Calculated properties

Within BEEF-vdW, the ordered AlP0.5As0.25Sb0.25 (11-20) surface (P3m1, #156) (4.0-Å-thick slab) is found to have an EA of 3.85 eV.
the In2Cs2As2O (010) surface (C2/m, #12) (6.5-Å-thick slab) was studied in r²SCAN, where its EA equals 2.85 eV.
Within TASK, a (010) film of Cu2SiS3 (about 11 Å thick (on the ordered crystal's own axes), with O for the outermost S) is found to have an EA of 3.20 eV.
Within HSE, the barium zirconate (10-10) surface (R-3c, #167) (3.4-Å-thick slab) is found to have an EA of 1.49 eV.